DFT-r2SCAN run on TiSiC₂ (Pmn2₁, no. 31) finished: unit-cell edge length a = 3.175 angstrom, lattice constant b = 6.589 angstrom, unit cell dimension c = 4.472 angstrom, mass density = 3.549 g/cm³, average nearest-neighbor distance ⟨dNN⟩ = 1.927 angstrom
DFT-r2SCAN run on ordered Mg₀.₅Zn₀.₅S (R3m, no. 160), -1.5% isotropic strain within the (0001) plane finished: unit-cell edge length a = 3.842 angstrom, unit cell dimension c = 19.36 angstrom, mass density = 3.096 g/cm³, average nearest-neighbor distance ⟨dNN⟩ = 2.350 angstrom, shortest Mg nearest-neighbour distance = 2.393 angstrom, maximum distance from Mg to its first-shell neighbors = 2.446 angstrom
DFT-r2SCAN run on AlB₅N₆ (P3m1, no. 156), +1.5% isotropic strain within the (0001) plane finished: unit-cell edge length a = 2.684 angstrom, unit cell dimension c = 13.11 angstrom, mass density = 3.350 g/cm³, average nearest-neighbor distance ⟨dNN⟩ = 1.576 angstrom, shortest N nearest-neighbour distance = 1.528 angstrom, maximum distance from N to its first-shell neighbors = 1.640 angstrom
r2SCAN+rVV10 run on TaGaSeCl4 (C2), -2% uniaxial strain along [100] finished: unit-cell edge length a = 10.76 angstrom, lattice constant b = 5.692 angstrom, unit cell dimension c = 6.522 angstrom, mass density = 4.298 g/cm³, average nearest-neighbor distance ⟨dNN⟩ = 2.414 angstrom, shortest Cl nearest-neighbour distance = 2.352 angstrom